DFT results

According to rev-vdW-DF2, the reaction cyclo[CH(SiCl2)CHCHCHCH]* → cyclo[CH(SiCl)CHCHCHCH]* + Cl* on Si-terminated HfSi(210) (axes b < c < a) has a transition-state Cl–Si bond length for the bond being broken of 2.70 Å, an absolute value of the transition-state imaginary frequency, frozen slab of 106 cm-1, a transition-state net Bader charge of the adsorbate of -0.96 e and a zero-point energy correction to the forward activation energy of -0.01 eV.